[ωB97X-D3(BJ)] gaseous Hf(NMe2)3(O2CH)⁻, doublet, anion of: tris(dimethylamido)(formato)hafnium (remark: the ion is at best metastable): smallest angle subtended at hafnium by its nitrogen and oxygen neighbours = 87 deg, widest N–Hf–O angle = 145 deg, O-Hf-O bond angle = 64 deg